Calculated properties

## Ti$_3$InS$_6$ (space group R$\bar{3}$)
PBEsol+DMFT results
computed band-gap energy: 0.0 eV

## Mg2NiSi (space group P63/mmc), (11-20) surface, 4.1 Å film
GGA-PBEsol results
surface energy σ: 1.2 J/m^2

## Bi$_2$SO$_6$ (space group C2/c), (001) slab, 3.9 Å slab
GGA-PBEsol results
computed band-gap energy: 3.6 eV

## CdHgSSe (space group P3m1)
Stillinger-Weber (force field) results
mean atomic volume: 26 Å³ per atom

## OsTlOCl$_4$, substitutional N on the O site in a sheet, 1/4 substitution
HSE12s+SOC results
electronic DOS in a window of about ±0.4 eV centered on the Fermi energy: 0.155 states/eV per atom

## tetragonal strontium titanium trioxide, substitutional Si on the O site (4-fold site), 1/24 substitution
LDA+U results
total magnetization of the cell: 2 Bohr magnetons
maximum site-projected spin moment: 0.460 Bohr magnetons

## Ti$_4$FePd$_3$ (space group P4/mmm)
HSE06 hybrid DFT results
computed band-gap energy: 0.0 eV

## Mo$_5$Ag (space group P2/m)
HISS results
computed band-gap energy: 0.0 eV

## Y$_8$PtP$_3$Te$_4$ (space group R$\bar{3}$m), substitutional Cl on the Te site (site 1 of 2), doped with 25% chlorine
LAK results
electronic DOS in a window of about ±0.4 eV centered on the Fermi energy: 0.531 states/eV per atom

## KAuBr$_3$ (space group C2/m), (100) slab, 21.5 Å slab
optB88-vdW results
E$_{vac}$ − E$_{VBM}$: 5.7 eV

## TiSi$_3$C$_4$ (space group Amm2)
SCAN results
computed maximum gap around the Fermi energy: 1.780 eV
computed E$_{LUMO}$ − E$_{HOMO}$: 1.780 eV

## SrSn$_2$Ge$_2$ (space group P$\bar{3}$m1), (10$\bar{1}$1) slab, 10.6 Å slab
MS0 results
computed band-gap energy: 0.0 eV

## BaLa2RuO6 (space group R-3), Lu substituting for La, 1 in 8
HISS results
remark: doubtful
computed maximum gap around the Fermi energy: 3.172 eV

## Ag$_{23}$AuSn$_8$ (space group P4/mmm)
r2SCAN meta-GGA results
remark: doubtful: the k-mesh, or the interpolation on it, may be too coarse
lattice parameter along the a axis: 8.408 Å
c-axis length: 8.543 Å

## PuTe (space group Fm-3m), (110) surface, 10.9 Å film
PBEsol+SOC results
net spin moment: 2.7 μB per atom

## TaNb$_4$VC$_3$ (space group P1), neutral C-site vacancy (next to 4 Nb and 2 Ta), 36-atom supercell
r2SCAN meta-GGA results
remark: doubtful: the average over energy may be far from the value at the Fermi level itself, and can even change the other way
electronic DOS in a window of about ±0.4 eV centered on the Fermi energy: 0.471 states/eV per atom

## HfPt$_2$S$_2$Se$_4$ (space group C2/m), two-dimensional (2D) nanosheet, 1-layer
rVV10 results
electron affinity χ: 4.8 eV

## Ba$_2$CaRuO$_6$ (space group Fm$\bar{3}$m)
DFT-LDA results
remark: not the ground state
electronic DOS in a window of about ±0.4 eV centered on the Fermi energy: 0.576 states/eV per atom
spin polarization near the Fermi level: 12.09 %
maximum site-projected spin moment: 0.460 Bohr magnetons

## Fe2Pt, (001) film, about 11 Å thick
GGA-PBEsol results
computed band-gap energy: 0.0 eV

## Zn$_3$S$_2$Te (space group R3m), substitutional Al on the Zn site (next to 3 S and 1 Te), 1/12 substitution
r²SCAN+rVV10 results
remark: doubtful: it includes the strain energy of another functional's geometry
substitutional energy: 1.2 eV

## La2CoRhO6 (space group R-3), (11-20) surface, 5.6 Å film
GGA-PBEsol results
surface energy σ: 1.0 J/m^2

## RhTeBr (space group P3m1), substitutional Pd on the Rh site, 1/9 substitution
GGA-PBEsol results
remark: doubtful
total magnetization of the cell: 0.000 Bohr magnetons
maximum site-projected spin moment: 0.000 Bohr magnetons

## GaAl$_2$As$_2$Sb (space group Imm2), neutral Al-site vacancy, pure-element reservoirs, 30-atom supercell
DFT-LDA results
remark: doubtful: it includes the strain energy of another functional's geometry
E$_f$: 3.7 eV

## tetragonal barium tungsten oxide, substitutional Gd on the Ba site, 1/4 substitution
r2SCAN meta-GGA results
total magnetization of the cell: 6 Bohr magnetons
maximum site-projected spin moment: 6.903 Bohr magnetons